Computed values

| compound | symmetry | system | method | remark | result |
|---|---|---|---|---|---|
| tetragonal Ti4Rh3Co | #123 | substitutional Zr impurity at the Ti site (13-fold site), site fraction 1/16 | r2SCAN+rVV10 | doubtful | total magnetic moment per cell 4.499 μ_B |
| orthorhombic Au2ZnAl2 | #59 | (100) surface plane, 10.7 Å slab | PET-MAD-S 1.6 (machine-learned potential) | - | E_surf 1.04 J m-2 |